Calculated properties

| formula | symmetry | case | functional | E_ZPL (hole capture, initial charge 0) [eV] | structural relaxation energy after a defect of charge 0 captures a hole [eV] | average vibrational quantum for hole capture by a center of charge 0 [meV] | Huang–Rhys factor S (lower bound, hole capture, q = 0) | classical hole capture barrier (q = 0) [eV] | Eem (radiative h⁺ capture, initial charge 0) [eV] |
|---|---|---|---|---|---|---|---|---|---|
| Li2HfO3 (lithium hafnium oxide) | C2/c | Cl at the O position, crystallographic site 8f, atomic coordinates (0.23, 0.42, 0.51) | r²SCAN with HSE06 band edges | 5.52 | 1.31 | 63 | 20.8 | 3.37 | 4.21 |